{"formula": "AlN", "case": "La–vacancy pair moving on the Al sublattice, path: the lowest for long-range travel within one plane, charge -3", "xc": "HSE06", "remark": "not checked against measurements", "migration barrier [eV]": 3.34, "migration volume (positive if pressure raises the barrier) [Å³]": 1.5, "slope of the migration barrier with tensile biaxial strain in the (001) plane [meV/%]": 106, "slope of the migration barrier with tensile strain under uniaxial stress along [100] (minimum over orientations) [meV/%]": -24, "slope of the migration barrier with tensile strain under uniaxial stress along [100] (maximum over orientations) [meV/%]": 79}
{"formula": "Ge", "case": "interstitial Ca (Ca_i) diffusion, path: the lowest for long-range travel, charge +2", "xc": "PBEsol", "migration barrier [eV]": 1.34}
{"formula": "monoclinic ZrO2", "sg": "P21/c", "case": "Ge migration by the vacancy mechanism, path: the lowest for long-range travel along one line, on Zr's site, paired with a vacancy of Zr, charge -4", "xc": "r2SCAN", "remark": "not checked against measurements", "migration barrier [eV]": 2.60}
{"formula": "beta-SiC", "case": "interstitial W (W_i) diffusion, path: the lowest for long-range travel, charge +1", "xc": "r2SCAN", "remark": "not checked against measurements", "migration barrier [eV]": 1.39, "migration volume (positive if pressure raises the barrier) [Å³]": -2.6, "slope of the migration barrier with tensile biaxial strain in the (001) plane (minimum over orientations) [meV/%]": 22, "slope of the migration barrier with tensile biaxial strain in the (001) plane (maximum over orientations) [meV/%]": 103, "slope of the migration barrier with tensile strain under uniaxial stress along [110] (minimum over orientations) [meV/%]": -9, "slope of the migration barrier with tensile strain under uniaxial stress along [110] (maximum over orientations) [meV/%]": 65}
{"formula": "diffusion of the Ni vacancy along the Σ5 (210)[001] symmetric tilt grain boundary in CsCl-type NiAl", "xc": "r2SCAN", "remark": "not checked against measurements", "migration barrier (along [001]) [eV]": 0.37, "migration barrier (along [1-20]) [eV]": 2.04, "migration barrier in the easiest direction minus the bulk's [eV]": -2.42, "migration barrier in the easiest direction minus the bulk's, plus the segregation energy [eV]": -2.46}
{"formula": "zinc-blende GaAs", "sg": "F-43m", "case": "Sn migration by the interstitial mechanism, path: the lowest for long-range travel, charge +2", "xc": "HSE06", "migration barrier [eV]": 1.27}
{"formula": "HfN", "sg": "Fm-3m, no. 225", "case": "vacancy-mediated Ru diffusion, on Hf's site, paired with a vacancy of Hf", "xc": "HSE06 on r2SCAN geometries", "remark": "not checked against measurements; a lower path may be missing; a hybrid on so coarse a k-mesh is unreliable in a metal; activation energies built on it missed their lab check", "migration barrier (in all three dimensions) [eV]": 2.74, "top of the highest hop in which the guest moves (above the lowest guest-vacancy pair) [eV]": 2.74}
{"formula": "V2N", "sg": "P-31m", "case": "Cu migration by the vacancy mechanism, on V's site, paired with a vacancy of V", "xc": "PBEsol on r2SCAN geometries", "remark": "not checked against measurements; activation energies built on it missed their lab check", "migration barrier (within the (001) plane) [eV]": 2.84, "upper bound on the migration barrier (in all three dimensions) [eV]": 2.91, "top of the highest hop in which the guest moves (above the lowest guest-vacancy pair) [eV]": 0.86}